hybrid DFT (HSE06) gives a vanadium interstitial defect in diamond cubic Si (lowest-energy configuration for each charge state) an isotropic elastic dipole in charge state +2 with the Fermi level at the VBM (positive for lattice expansion) of 5.2 eV.
DFT (r2SCAN) gives interstitial Ta in zinc-blende SiGe [F-43m] (an ordered alloy, in the lowest form on its migration path) (remark: not checked against measurements) an isotropic elastic dipole in charge state +1 with the Fermi level at the VBM (positive for lattice expansion) of 6.3 eV.
RPBE predicts that a substitutional Mg impurity at the Al site (Mg<sub>Al</sub>) in B2 NiAl (remark: not checked against measurements) has an elastic dipole P, with P<sub>ij</sub> = P δ<sub>ij</sub> (positive for expansion of the host) of 3.5 eV.
DFT (r2SCAN) gives a Zn interstitial defect (Zn<sub>i</sub>) in diamond-cubic Ge [Fd-3m] (lowest-energy configuration for each charge state) an isotropic elastic dipole in charge state +2 with the Fermi level at the VBM (positive for lattice expansion) of 7.8 eV.
RPBE gives Zn on Ag's site in Ag [Fm-3m] (remark: the same calculation in PBEsol missed its lab check) an elastic dipole P, with P<sub>ij</sub> = P δ<sub>ij</sub> (positive for expansion of the host) of -1.5 eV.
DFT (r2SCAN) predicts that As on Ga's site in zinc-blende GaAs [F-43m] (in its lowest form at each charge) has an isotropic elastic dipole in charge state +1 with the Fermi level at the VBM (positive for lattice expansion) of 4.0 eV.